Computed values

Calculations on MnCoTe2 [Pmma, #51] with PBEsol yield a formation enthalpy of -0.06 eV per atom.